{"compound": "rhombohedral LiAgF₂", "space_group": "R3̄m, #166", "method": "PBE+D3", "c11 [GPa]": 78.50, "c12 [GPa]": 26.23, "c13 [GPa]": 24.50, "c33 [GPa]": 234.7, "c44 [GPa]": -3.85}
{"compound": "tetragonal ordered Si₀.₇₅Ge₀.₂₅", "space_group": "P4̄m2, #115", "method": "PBE", "lowest ω_opt(Γ) (< 0 if imaginary) [cm-1]": 122.7}
{"compound": "orthorhombic ordered Mo₀.₇₅W₀.₂₅S₂", "space_group": "Pmm2, #25", "system": "-0.8% biaxial strain in the (010) plane", "method": "GFN1-xTB (tight binding)", "remark": "doubtful: it relaxed to a cell whose proportions differ from the given one's by over 8%", "directionally averaged hole effective mass (harmonic mean) [mₑ]": 0.998, "elastic strain energy [meV/atom]": 1.413, "avg. in-plane stress (+ = tension) [GPa]": -1.636}
{"compound": "tetragonal TlSbO₂", "space_group": "P4mm, #99", "system": "-2.25% biaxial strain in the (001) plane", "method": "PBE+D3(BJ)", "unit-cell parameter a [Å]": 3.715, "c lattice constant [Å]": 5.306, "density [g/cm^3]": 8.120, "mean NN distance [Å]": 2.194, "shortest Tl nearest-neighbour distance [Å]": 2.522, "maximum distance from Tl to its first-shell neighbors [Å]": 2.522}